| crystal | system | theory | remark | isotropic hyperfine parameter a for zirconium-91 [MHz] |
|---|---|---|---|---|
| monoclinic O₂Zr | complex of a lanthanum-for-zirconium substitution and a hafnium-for-zirconium substitution, charge 0, spin 1/2, about C1 symmetry, nucleus: Zr with 7 O at 2.04 to 2.25 Å, 3.19 Å from the atom with the most spin | DD-PBE0 on HSE06 geometries | a lower, rearranged state exists; the isotropic part is numerically unsure by about 3 MHz; the isotropic part lacks core polarization | 4.34 |